Computed values

formula, space group, case, theory, remark, result
YCd₄BiO₄, No. 123, -, SevenNet-l3i5 (machine-learned potential), -, elastic stiffness constant C44 13.89 GPa; isotropic Poisson ratio (VRH) 0.378; longitudinal wave velocity of the polycrystalline aggregate 3.616 km s⁻¹; polycrystalline transverse sound velocity 1.602 km s⁻¹; Debye characteristic temperature from elastic data 200.5 K
TiNbGe₂, No. 65, -, PW91, -, density of states within about 0.2 eV of the Fermi energy 0.525 states/eV per atom; average Fermi velocity 4.119 10⁵ m/s
Ti₂N₂ClBr, No. 25, -, PBE+D3(BJ), -, volume 17.3 A^3/atom
La₂FeTiS₆, No. 225, -, MACE-MPA-0 (machine-learned potential), -, lowest optical phonon frequency at Γ (imaginary shown as negative) -164.1 cm⁻¹
SrAl₂B₂O₇, No. 155, -, SCAN, doubtful: it includes the strain energy of another functional's geometry, enthalpy of formation -3.15 eV atom⁻¹
Cs₃SbAsCl₉, No. 156, -, HSE06@PBE, -, calculated band-gap energy 3.26 eV
magnesium germanium nitride, No. 160, -, PW91, -, lowest optical phonon frequency at Γ (imaginary shown as negative) 154.4 cm⁻¹
Fe₄STe₃, No. 107, external pressure of 3 GPa, PBE+D3(BJ), -, magnetization M 0.91 μ_B/atom
Cr₂HfAlN₄, No. 10, -, r2SCAN meta-GGA, -, density of states within about 0.2 eV of the Fermi energy 0.178 states/eV per atom; spin polarization P close to the Fermi level -49.91 %; maximum local spin moment 2.607 μB
CaI2, Pnnm, -, DFT (PBEsol), -, volume 39.8 A^3/atom
In₃Ga₂P₂As₃, No. 160, -0.5% (0001) biaxial strain, WC, -, E_strained − E_unstrained 0.557 meV atom⁻¹; half-trace of the in-plane stress tensor (compression negative) -0.682 GPa
MgCdZn₂O₄, No. 38, -2.4% (001) biaxial strain, PBEsol+D3, -, "calculated direct gap E_g,dir 0.716 eV"
HfSnS3Se, P3m1, -1.2% uniaxial strain along [1-100], rev-vdW-DF2, -, direction-averaged hole mass m_h (harmonic mean) 0.310 m_0; E_strained − E_unstrained 1.252 meV atom⁻¹; uniaxial tensile stress (negative in compression) -1.431 GPa
CuZr, No. 8, -, DFT (PBEsol), -, density of states within about 0.2 eV of the Fermi energy 0.986 states/eV per atom
Pt2Ni2GeSi, Cm, on the lattice of Pt2Pd2GeSi, DFT (PBEsol), -, average nearest-neighbor distance ⟨d_NN⟩ 2.429 Å; average distance from the Ni site to its 10 nearest neighbors 2.698 Å
PtSn₄, No. 68, -, revTPSS, -, density of states within about 0.4 eV of the Fermi energy 0.335 states/eV per atom